Simulation summary

Compound & Symmetry & Case & Theory & Remark & Result \\
\hline
monoclinic Ag$_{3}$As$_{2}$O$_{8}$Sc & C2/m & mobile holes (h⁺) & HSE06 with spin–orbit coupling & The holes are so heavy that they may hop rather than move in bands, which the calculation assumes & S at carrier concentration 1e+18 cm⁻³ and T = 600 K 789 uV/K; S at carrier concentration 1e+19 cm⁻³ and T = 600 K 591 uV/K; S at carrier concentration 1e+20 cm⁻³ and T = 600 K 392 uV/K; S at carrier concentration 1e+21 cm⁻³ and T = 600 K 189 uV/K \\
cubic ordered In$_{0.125}$Ga$_{0.875}$As & F-43m & electron transport & r2SCAN with spin–orbit coupling & The undoped crystal's own electrons and holes change the coefficient by 10 μV/K or more up to 10¹⁸ per cm³ at 900 K, and the second set's often at heavier doping and lower temperature too. Those values hang on the gap, and on giving electrons and holes the same relaxation time. r2SCAN usually makes a gap too narrow. HSE06 gives these bands a gap of 1.00 eV & S at carrier concentration 1e+18 cm⁻³ and T = 600 K -210 uV/K; S at carrier concentration 1e+19 cm⁻³ and T = 600 K -82 uV/K \\